First-principles data

| Formula | Space group | System | Functional | Lowest optical phonon at the zone centre (negative if imaginary) [cm⁻¹] |
|---|---|---|---|---|
| AlBiF₆ | R-3 | at 4 GPa | DFT-HSE06 | 120.6 |
| SnGe₆Si | P3m1 | - | PET-OMat-S (machine-learned potential) | 41.77 |
| Ca₆Se₃O₂ | C2/m | +1% biaxial strain in the (001) plane | vdW-DF2 | -37.89 |
| NbTe₂ | R3m | - | r2SCAN+D3(BJ) | 100.7 |